| Crystal | System | Functional | Distance from the N atom to its nearest neighbour, As (charge +1) [Å] | Distance from the N atom to its nearest neighbour, Al (charge 0) [Å] | Distance from the N atom to its nearest neighbour, Al (charge -1) [Å] | Distance from the N atom to its nearest neighbour, Al (charge -3) [Å] |
|---|---|---|---|---|---|---|
| zinc-blende AlAs | nitrogen interstitial (N_i) | HSE06 | 1.78 | 1.82 | 1.77 | 1.90 |